Rb5OsO6 (C2/m); r²SCAN; energy above hull: 0.0 meV/atom; cohesive energy: 3.89 eV/atom; density: 5.22 g/cm³; formation energy with spin-orbit coupling: -1.481 eV/atom
Sn2Zn2BaO7 (I4/mmm), 119Sn Mössbauer parameters; r²SCAN; isomer shift against CaSnO3 or SnO2 (Sn): 0.07 mm/s; quadrupole splitting (Sn): 0.35 mm/s; field gradient Vzz (Sn): -4.28 ×10²¹ V/m²; field gradient's asymmetry (Sn): 0.00
PaTl5S6 (C2/m); r²SCAN+rVV10; states at the Fermi level: 0.57 per eV per atom
C9H4N2O4Pb (P21/c); r²SCAN+rVV10; mean electron effective mass: 11.00 electron masses
Pd3W (Pmmn); r²SCAN; plasma frequency: 4.36 eV; rms Fermi velocity: 4.13 ×10⁵ m/s; resistivity times mean free path: 11.6 ×10⁻¹⁶ Ω m²; lowest plasma frequency: 2.73 eV; highest plasma frequency: 6.34 eV; resistivity times mean free path along best axis: 5.36 ×10⁻¹⁶ Ω m²
KBCl4 (P21/m); r²SCAN+rVV10; elastic constant (C11): 27.4 GPa; elastic constant (C12): 5.3 GPa; elastic constant (C13): 13.6 GPa; elastic constant (C22): 18.9 GPa; elastic constant (C23): 4.3 GPa; elastic constant (C33): 25.7 GPa
K2TcF6 (P42/mnm); r²SCAN shifted to the HSE06 gap; refractive index at 589 nm (across c): 1.45; refractive index at 589 nm (along c): 1.46
SnMgTm (I4/mmm); r²SCAN; mean Bader charge (Tm): 1.45 e; mean Bader charge (Mg): 1.21 e; mean Bader charge (Sn): -2.58 e
NaCdIn2P3O12 (C2/c); r²SCAN; electron density of states mass: 0.45 m_e; effective density of conduction states at 300 K: 7.5e+18 per cm³; distance to the next conduction band: 1.62 eV; hole mass: 8.3 m_e; hole density of states mass: 9.3 m_e; effective density of valence states at 300 K: 7.1e+20 per cm³
La6N3S4Cl (Pnma); r²SCAN with spin–orbit coupling; valence spin splitting: 0.00 meV; valence spin splitting coefficient α: 0.00 eV Å; conduction spin splitting: 0.00 meV; conduction spin splitting coefficient α: 0.00 eV Å
Na4PuO4(OH)3·2H2O (P-1); r²SCAN; elastic constant (C44): 13.4 GPa; elastic constant (C55): 21.7 GPa; elastic constant (C66): 8.7 GPa; elastic constant (C14): -2.2 GPa; elastic constant (C15): 3.2 GPa; elastic constant (C16): -0.2 GPa
MnTb3B7 (Cmcm); r²SCAN; elastic constant (C11): 328 GPa; elastic constant (C12): 83.4 GPa; elastic constant (C13): 72.2 GPa; elastic constant (C22): 319 GPa; elastic constant (C23): 77.3 GPa; elastic constant (C33): 357 GPa